Calculated properties

r2SCAN predicts that niobium trialuminide (space group I4/mmm) (D022 structure, under a constant hydrostatic pressure of 8 GPa, in tension along [001], other stresses relaxed, stress and strain counted from the hydrostatic state) has a volumetric strain at a tensile strain of 1% of 0.7 %, a volumetric strain at a tensile strain of 2.5% of 1.8 %, a volumetric strain at a tensile strain of 5% of 3.6 %, a volumetric strain at a tensile strain of 7.5% of 5.6 %, a volumetric strain at a tensile strain of 10% of 7.6 % and a volumetric strain at a tensile strain of 12.5% of 9.6 %.

r2SCAN predicts that the recoil ejection of O from the surface of reconstructed bare monoclinic HfO2(001) (kick along the outward normal to the O atom, which has 3 O-Hf bonds to the surface and lies 1.59 Å below the highest atom, 1.06 nm² cell at 0 K) (remark: not checked against measurements) has an unrelaxed removal energy of neutral O (all atoms fixed) of 9.86 eV.

HSE06 gives a near-interface V_C at SiO2/4H-SiC(11-20) (0.7 Å into the 4H-SiC from interface 1, at a site bonded to 4 Si) (remark: one site in one model) a net spin polarization N↑ − N↓ in charge state +1 of 1 μ_B, a minimum Si–Si distance across the vacancy (q = +1) of 2.30 Å and a highest Hirshfeld atomic spin density, on Si, q = +1 of 0.59 μ_B.

r²SCAN+rVV10 gives a w-GaN(0001) capacitor with SrO-terminated SrNbO3(001) electrodes under short-circuit boundary conditions (8 cation planes thick, cubic perovskite SrNbO3 strained to fit the film, abrupt single-domain model) (remark: not checked against measurements; an electrode reconstructed; carriers spilled into the film in r2SCAN+rVV10, so barriers and fields reflect a pinned band edge, not the interface) an out-of-plane polarization at the film center normalized to the bulk value of 94 %.

PBEsol gives perovskite SrZrO3 with 2 K for Sr and 1 O vacancy per 8 formula units (lowest arrangement found, stress-free, space group Pm, pseudocubic axes a ≤ b ≤ c, single domain at 0 K and fixed strain) (remark: the same calculation in r2SCAN+rVV10 missed its lab check; the cell is polar, so this may be a frozen ferroelectric's response) a mean zero-frequency dielectric permittivity ε(0) of 35.1, an εa(0) of 37.0, a static permittivity in the b direction of 33.8 and a static dielectric constant along c of 34.7.

r²SCAN ΔSCF predicts that a complex of a phosphorus vacancy and a hydrogen interstitial (V_P–H_i) in gallium phosphide (charge 0, atom: Ga with 1 H at 1.90 Å and 3 P at 2.32 to 2.41 Å, 1.9 Å from the defect) (remark: such values missed their lab check, which had only other elements; one k-point can split like atoms by about 0.3 eV) has a Ga 2p XPS chemical shift relative to the defect-free host of 0.36 eV, a Ga 2p BE shift due to initial-state effects, relative to the perfect lattice of 0.40 eV and a final-state contribution to the Ga 2p core-level shift relative to the perfect crystal of -0.04 eV.

DD-PBE0 on HSE06 geometries gives substitutional aluminum on the germanium site (Al_Ge) in alpha-quartz germanium dioxide (charge +1, spin 1, about C2 symmetry, nucleus: Al with 4 O at 1.68 to 1.84 Å, part of the defect, 1.84 Å from the atom with the most spin) (remark: the isotropic part lacks core polarization) a ²⁷Al isotropic hyperfine coupling constant of -25.0 MHz and a ²⁷Al anisotropic hyperfine constant b (A∥ = a + 2b) of -0.82 MHz.

r²SCAN molecular dynamics gives the recoil ejection of O from the surface of fluorinated bixbyite Y2O3(111), with 9.3 F per nm² (kick along the outward normal to the O atom, which has 3 O-Y bonds to the surface and lies 0.35 Å below the highest atom, 1.94 nm² cell at 0 K, one trajectory after a recoil of 10.97 eV) a height of the O atom above its initial position at 4.75 fs of 0.54 Å, a height of the O atom above its initial position at 9.96 fs of 1.07 Å, a height of the O atom above its initial position at 15.02 fs of 1.51 Å, a height of the O atom above its initial position at 22.42 fs of 2.04 Å, a height of the O atom above its initial position at 31.33 fs of 2.57 Å and a height of the O atom above its initial position at 39.61 fs of 3.01 Å.

rev-vdW-DF2 predicts that the MgO(100)-supported Nb_3 cluster (bare support) (lowest form found, unreacted with the surface) (remark: the same calculation in r2SCAN+rVV10 missed its lab check; the program warned about an electronic state) has an energy released per atom on forming the adsorbed cluster from free gas-phase atoms (positive if exothermic) of 4.10 eV.

DD-r²SCAN predicts that a complex of a native carbon interstitial and an oxygen interstitial (C_i–O_i) in 4H-silicon carbide (net spin 0 μB at charge +2 and 1 μB at charge +1) (remark: such values missed their lab check) has a spectral width of the emission at T = 0 K (e⁻ capture, initial q = +2) of 0.45 eV and a PL band width W(0 K) for hole capture by the +1 state of 0.45 eV.

transition-state theory on rev-vdW-DF2//r²SCAN+rVV10 predicts that the reaction SiH2Cl2 → SiH2Cl* + Cl* (dissociative adsorption) on bare Si(100) surface, p(2×2) buckled-dimer reconstruction (1.18 nm² cell) (remark: r2SCAN+rVV10 missed its lab check on barriers; a barrierless path may exist) has a lg(k/s⁻¹) for passage over the barrier from the adsorbed state at 400 °C of 11.2.

rev-vdW-DF2 predicts that the reaction cyclo[CCHCHCHCHCH]* → cyclo[CCCHCHCHCH]* + H* on Si/Ti-terminated Ti5Si3(0001) (remark: the program warned about an electronic state) has a C-H bond length in the transition state (breaking bond) of 1.47 Å, a rigid-slab imaginary frequency at the first-order saddle point, given as a positive number of 942 1/cm and a zero-point energy contribution to the forward activation barrier of -0.15 eV.

HSE06 gives a complex of substitutional carbon on the aluminum site and substitutional calcium on the aluminum site (C_Al–Ca_Al) in α-alumina (space group R-3c) (charge -1, spin 1/2, about C1 symmetry, nucleus: Al with 6 O at 1.80 to 2.10 Å, 3.16 Å from the atom with the most spin) (remark: the isotropic part lacks core polarization) a ²⁷Al isotropic hyperfine coupling constant of 15.0 MHz and a ²⁷Al anisotropic hyperfine constant b (A∥ = a + 2b) of 1.67 MHz.

r²SCAN+rVV10 gives the band of the Hf-O stretch of O bonded to Hf and three La (mixed with the skeletal bend at La bonded to eight O; one mode per cell) at the reacting site after the step O-HfCl3* + H2O → O-HfCl2(OH)* + HCl (earlier: HfCl4 binds at O-H and loses Cl as HCl) on (0001)-oriented hexagonal La2O3 with a hydroxylated surface (OH coverage: 10.0 nm⁻²) (1.2 nm² cell) (remark: one of several forms of this termination; the product may have lower forms) a mean length of the bonds involved in the stretch of 1.962 Å, a longitudinal interatomic force constant (Cartesian IFC) of the bond of 15.2 eV/Å² and a contribution of the assigned motion to the band of 37 %.

HSE06 predicts that substitutional rhodium on the hafnium site (Rh_Hf) in ordered Hf0.5Zr0.5O2 (space group Pc) (net spin 1 μB at charge 0 and 0 μB at charge -1) (remark: the host also self-traps holes; such energies were too low in their lab check) has a vertical PL energy, valence band hole captured by the defect at q = -1 of 1.03 eV and a vertical photoionization energy for hole emission from charge state 0 of 2.84 eV.

HSE06 on r²SCAN geometries gives a Zn atom (bonded to 4 O; 3.94 Å from the defect) at an O vacancy (charge 0; the missing O was bonded to 2 In and 1 Ga; nearest metals Ga at 1.6 Å, In at 1.8 Å, In at 2.5 Å, In at 3.3 Å and In at 3.5 Å) in amorphous In-Ga-Zn oxide (In:Ga:Zn = 4:1:1) (remark: such values missed their lab check; a learned potential made the glass) a ⁶⁷Zn C_Q of 8.8 MHz.

HSE06 ΔSCF on r²SCAN+rVV10 geometries predicts that an O atom (bonded to C, and to Zr of the surface) of intact adsorbed dicobalt hexacarbonyl tert-butylacetylene on hydroxylated monoclinic ZrO2(-111), with 4.5 bridging OH per nm² (coverage 0.75 per nm²) (remark: its lab check passed, but had no case like this; at best metastable, as a reacted form is lower; less sure, as electrons probably drifted into a level that the hole pulls down) has an O 1s BE (vs. E_vac of the adsorbate-free surface, one-point calibration to experiment) of 538.77 eV and a ΔEB(O 1s) relative to the substrate line of 4.14 eV.

LDA predicts that rock salt AlN with Zn on 25% of the cation sites and Mo on 8.33% of the cation sites (stress-free, one quasi-random Al32Zn12Mo4N48 cell) (remark: not checked against measurements) has an a-axis length of 4.113 Å.

r²SCAN+rVV10 predicts that the reaction Si-C + HCl → Si-Cl + H-C of one molecule with one Si-C bond in a-SiOC (9 at.% C, H-free, Si42C10O64 supercell) (at one 1.88 Å bond picked for a low transition state, with the attacked Si bonded to 2 O and 2 C, and the leaving C to 4 Si at angles of 87°, 109° and 139° to the bond, with the molecule beside it, before it reacts) (remark: the glass is a bond-switching model) has a r(Si_attacked–C_leaving) of 1.88 Å, a Si···Cl separation of the attacked centre and the guest molecule's Cl of 4.01 Å, a Cl–H distance (Cl from the molecule, H the transferred atom) of 1.29 Å and a distance between the leaving C and the transferred H of 4.53 Å.

ωB97X-D3(BJ) predicts that gaseous MoO2(CH3CH2O)Br has a magnitude of the dipole moment of 3.92 D.

RPBE//rev-vdW-DF2 predicts that the elementary step AlH(CH3)2* → AlH(CH3)* + CH3* over Al/Ni-terminated NiAl(110) at an iPr-dad precoverage of 1.2 per nm² (1.64 nm² cell, iPr-dad: 1,4-diisopropyl-1,4-diazabutadiene) has an energy barrier for the surface reaction from the adsorbed initial state of 0.85 eV, a reverse barrier referenced to the products adsorbed separately of 0.30 eV and an apparent activation barrier, referenced to the gas-phase reactant of 0.09 eV.

RPBE//rev-vdW-DF2 gives HCOOH(a) → HCO(a) + OH(a) on Mo(110) precovered with 7.1 × 10¹⁴ CO/cm² (1.12 nm² cell) (remark: not checked against measurements; the layer rearranges into a higher form than its reference, and a lower one may exist) a reaction energy with each species adsorbed separately of -1.01 eV.

r²SCAN-D4/SMD//B3LYP-D4 predicts that the aqueous cleavage of the Ga-As bond of Ga(OH)2(H2O)-AsH2 (a cluster model of GaAs) by water (3 further explicit waters, in pure water, hydrolysis) (remark: this method missed its lab check; in ωB97M-V/SMD it lies below a neighboring minimum, so is no barrier from that side; includes the metal's uptake of water; the metal may hold too few waters) has a ΔG of TS2 vs. separated reactants (Ga–As cleavage, 25 °C) of 16.5 kJ mol⁻¹.

PBEsol gives the band of the umbrella of CH3 bonded to Si (3 modes per cell) at the reacting site after the step SiMe3(NMe2) → SiMe3* + NMe2* on adsorbate-free β-Ga2O3(010) surface (1.4 nm² cell) (remark: not checked against measurements; the product may have lower forms; rough, from few k-points) an infrared intensity per cell, sum of the two in-plane polarizations of 93 km/mol.

HSE06 predicts that the silicon–vacancy pair (Si_C–V_C) in cubic diamond (carbon) (net spin 1 μB at charge +1 and 2 μB at charge 0) (remark: such barriers missed their lab check, and real ones can be far lower) has a ΔEb for h⁺ capture (Marcus), initial charge state 0 of 0.00 eV.

PBEsol ΔSCF on HSE06 geometries predicts that an Al atom (bonded to 4 O at 1.81 to 1.93 Å and 1 N at 1.84 Å; bonded to the added N; 3.4 Å into the amorphous Al2O3 from the interface) at an O vacancy with added N (charge 0; spin moment 1 μB; 5.2 Å into the amorphous Al2O3 from the interface) in a stack of amorphous Al2O3 on amorphous InGa3Zn2O8 (remark: atoms' shifts narrowly missed their lab check; one small model of the interface; the mean of any spin-split line; includes a wider rearrangement of the stack; the frozen core made Al's shifts 12% off in test molecules) has an Al 2p binding energy shift with respect to the same atom without the defect of -0.88 eV.

optB88-vdW//rev-vdW-DF2 gives Ni(tmeda)(C2H5)Cl(ads) + H(ads) → Ni(tmeda)Cl(ads) + C2H6(ads) on Ni(111) (tmeda: tetramethylethylenediamine) (remark: the same calculation in rev-vdW-DF2 missed its lab check; the barrier may be far too high, as the path may not begin at the reactant's lowest pose; only an estimate, as no saddle converged; further bonds break past the saddle) an Ea relative to separately adsorbed reactants of 0.54 eV.

HSE06 ΔSCF on r²SCAN+rVV10 geometries gives an N atom (bonded to N and O) of intact adsorbed N2O on clean GaN(10-10) slab (coverage 1.01 per nm²) (remark: its lab check passed, but had no case like this; less sure, as electrons probably drifted into a level that the hole pulls down) a N 1s BE (vs. E_vac of the adsorbate-free surface, one-point calibration to experiment) of 405.60 eV and a ΔEB(N 1s) relative to the substrate line of 3.81 eV.

r²SCAN+rVV10 predicts that a gain peak (mostly the O-H stretch of weakly hydrogen-bonded OH bonded to Al) in the infrared difference spectrum (after less before, reacting groups only, field normal to the surface, 20 cm-1 line width) of the step O-H* + MoO2Cl2 → O-MoO2Cl* + HCl on AlN(10-10) with 1 ML OH atop surface Al and 1 ML H atop surface N (one per site) (0.9 nm² cell) (remark: the product may have lower forms) has a ν̃_harm of 3779 1/cm.

HSE06 predicts that a Si dangling-bond site backed by three N and substituted with As, near the interface of Si3N4 on the polar orientations of GaN (1.0 Å into the amorphous Si3N4 from interface 2, the N face, (000-1), of GaN against Si3N4) (remark: one site in one model; one charge is only metastable; the glass itself may hold the carrier; includes a wider rearrangement of the stack; this method missed its lab check) has an ε(+1/0) − E_VBM, GaN of 0.28 eV.

ωB97M-V//ωB97X-D3(BJ) gives the reactant complex of the gas-phase oxidative addition RhCl3 + PH3 → RhH(PH2)Cl3 (singlet) (remark: not checked against measurements; a ground state's spin is unsure) an enthalpy at 298 K with respect to the infinitely separated reactants of -183.1 kJ mol⁻¹.

r2SCAN gives Ag at the Σ5 (210)/[001] symmetric tilt GB in body-centred cubic W (one solute atom per 0.90 nm²) (remark: this method missed its lab check) an energy change on moving the solute from a substitutional site in bulk W to the most stable segregation site of -1.49 eV.